DFT results

tetragonal V3HfCN3 (I4mm), at the lattice parameters of Ti3HfCN3 by r2SCAN+D3(BJ) => net magnetization 0.5 μ_B/atom